Simulation summary

[harmonic transition-state theory on RPBE//rev-vdW-DF2] reaction Ru(C6H6)(chd)* → Ru(chd)* + C6H6* on Ru(10-15) precovered with 11.8 H per nm², 1.69 nm² cell, chd: 1,3-cyclohexadiene (remark: may be too fast, as any rise to the separated fragments isn't counted): log10 of the reactive sticking coefficient at 300 °C, neglecting site blocking by the layer = -11.7